single antimony atom on the (111) face of copper by RPBE (remark: the same calculation in r2SCAN+rVV10 missed its lab check on barriers) => Ea for hopping along the fast-diffusion direction 0.040 eV
single Mo adatom on monolayer MoS2 under 3% of biaxial tension by HSE06//r²SCAN+rVV10 (remark: the same calculation in r2SCAN+rVV10 missed its lab check on barriers; assumes that the spin changes freely along the path) => Ea for hopping along the fast-diffusion direction 1.436 eV
single iridium atom on the (0001) face of titanium by r²SCAN+rVV10 (remark: this method missed its lab check on barriers) => Ea for hopping along the fast-diffusion direction 0.272 eV
single copper atom on the (100) face of rhodium by PBEsol (remark: the same calculation in r2SCAN+rVV10 missed its lab check on barriers) => Ea for hopping along the fast-diffusion direction 0.675 eV
single Cu adatom on the Mo_0.75Ta_0.25 top layer of Mo(110) by r²SCAN+rVV10 (remark: not checked against measurements; the added element's arrangement is assumed) => Ea for hopping along the fast-diffusion direction 0.385 eV
individual copper atom adsorbed on the (111) surface of nickel under an equibiaxial compressive strain of 1.5% by r²SCAN+rVV10 (remark: not checked against measurements) => Ea for hopping along the fast-diffusion direction 0.075 eV
one ruthenium adatom on a 1×1 commensurate molybdenum overlayer two atomic layers thick on Ta(110) by PBEsol (remark: not checked against measurements; the added element's arrangement is assumed) => Ea for hopping along the fast-diffusion direction 0.642 eV
single Cu adatom on the Ru_0.75Ag_0.25 top layer of Ru(0001) by RPBE (remark: not checked against measurements; the added element's arrangement is assumed) => Ea for hopping along the fast-diffusion direction 0.425 eV